Simulation summary

crystal  symmetry  functional  result
CrMo2BO6  Pnma  r2SCAN+U  net moment 0.0 μB/atom
AlNiLa3Se7  P63  r2SCAN meta-GGA  bulk modulus 50 GPa